DFT results

crystal	functional	remark	result
GdFeO3-type SrRuO3(010)/tetragonal LaOF(001)	r2SCAN+rVV10 with HSE06 band edges	this method failed a lab check: a barrier's change between two metals on one substrate	n-type Schottky barrier 4.70 eV; p-type Schottky barrier 1.69 eV
Fm-3m NdS(100) on I-42d AgGaS2(101)	r2SCAN+rVV10 with HSE06 band edges	this method failed a lab check: a barrier's change between two metals on one substrate; 4f levels left out	n-type Schottky barrier 0.79 eV; p-type Schottky barrier 1.48 eV
Ta3Sn/AlN(10-10) interface	r2SCAN with HSE06 band edges	this method failed its lab check	n-type Schottky barrier 2.60 eV; p-type Schottky barrier 3.01 eV
trigonal SiTe2(0001)/orthorhombic CaZrO3(001)	r2SCAN+rVV10 with HSE06 band edges	this method failed a lab check: a barrier's change between two metals on one substrate	n-type Schottky barrier 3.64 eV; p-type Schottky barrier 1.99 eV
interface between Cr(110) and HfSiO4(101)	r2SCAN+rVV10 with HSE06 band edges	-	n-type Schottky barrier 2.99 eV
TiN(001) on LiCl(110) (rock salt structure)	r2SCAN+rVV10 with HSE06 band edges	-	n-type Schottky barrier 2.99 eV
RhTe2/AlN(0001) interface	r2SCAN with HSE06 band edges	this method failed its lab check	n-type Schottky barrier 1.88 eV; p-type Schottky barrier 3.73 eV
cubic TiW(100) [bcc (100)]/cubic Ca3SnO(100)	r2SCAN+rVV10 with HSE06 band edges	this method failed a lab check: a barrier's change between two metals on one substrate	n-type Schottky barrier 0.75 eV; p-type Schottky barrier -0.51 eV
hexagonal NbSi2(0001)/cubic CdSe(110)	r2SCAN+rVV10 with HSE06 band edges	this method failed a lab check: a barrier's change between two metals on one substrate	n-type Schottky barrier 0.06 eV; p-type Schottky barrier 1.33 eV
hexagonal NbN(10-11)/zircon-type TaBO4(100)	r2SCAN+rVV10 with HSE06 band edges	this method failed a lab check: a barrier's change between two metals on one substrate	n-type Schottky barrier 1.20 eV; p-type Schottky barrier 4.10 eV
YGa2/BeTe(001) interface	r2SCAN with HSE06 band edges	this method failed its lab check	n-type Schottky barrier 1.74 eV; p-type Schottky barrier 0.67 eV
interface between Ru(0001) and corundum-type In2O3(01−12)	r2SCAN+rVV10 with HSE06 band edges	-	n-type Schottky barrier -0.03 eV
single-layer MoS2 with a HfxTi1−xO2 (x = 0.8) overlayer	r2SCAN with hybrid band edges	a learned potential made the glass; this method failed its lab check	conduction-edge offset (insulator minus the semiconductor) 1.716 eV; valence-edge offset (barrier for holes from the semiconductor into the insulator) 1.788 eV
Hf2Pd/Si(001) interface	r2SCAN with HSE06 band edges	this method failed its lab check	n-type Schottky barrier 0.31 eV; p-type Schottky barrier 0.81 eV
C49-TiSi2 on Si(111), with segregated Sb	r2SCAN with HSE06 band edges	this method failed its lab check	n-type Schottky barrier 0.36 eV; p-type Schottky barrier 0.76 eV
Au3Cu/InP(001) interface	r2SCAN with HSE06 band edges	this method failed its lab check	n-type Schottky barrier 0.50 eV; p-type Schottky barrier 0.84 eV